Calculated properties

## freestanding HfO2 membrane with (001) faces and 6 cation layers, derived from the polar oIII polymorph (Pca2_1), c as the polar axis, per 1×2 cell of area 52 Å²: 2 Al replacing Hf in the innermost layers, 1 O missing, negative surface decorated with 2 H⁺ and positive surface with as many OH⁻
r2SCAN+rVV10 results
remark: not checked against measurements; the doped film is only metastable
average effective coordination number of Al: 4.4
average Al bond length: 1.820 angstrom
average Bader charge of Al: 2.50 e
shortest Al–Al distance: 3.19 angstrom
d_min(Al–V_O): 3.41 angstrom
average change in bond vectors far from the dopants: 0.15 angstrom